Computed values

With DFT-LDA, we obtain for MnNi6Ga [P4/mmm] (uniaxial strain ε = -2.4% along [001]) a magnetic moment per atom of 0.52 Bohr magnetons per atom.
With r2SCAN meta-GGA, we obtain for BaMoSe3 [P63/mmc] (P = 1 GPa) an a of 7.034 angstrom, a c-axis length of 6.010 angstrom, a calculated density of 6.064 g/cm3, a nearest-neighbor distance averaged over all atoms of 2.757 angstrom, a distance from selenium to the closest atom in its first coordination shell of 2.567 angstrom and a maximum first-shell bond length around selenium of 2.567 angstrom.